Calculated properties

TiNb15 [Pm-3m], neutral Nb vacancy (site 3 of 4), 32-atom cell, Ti-rich
functional: OFR2
remark: doubtful: it includes the strain energy of another functional's geometry
formation energy: 2.67 eV

monoclinic Ta5W2VC8 [#8], Vac(C) (q = 0) defect (next to 2 Ta, 2 V and 2 W), pure-element reservoirs, 48-atom supercell
functional: DFT (PBEsol)
formation energy: -0.24 eV